DFT results

[PBE+U] ZnTiFeO4 (zinc titanium iron oxide) in P4122: largest on-site spin moment = 3.720 μB
[DFT-PBEsol] GaSn2 in P2: E_form = 0.0 eV per atom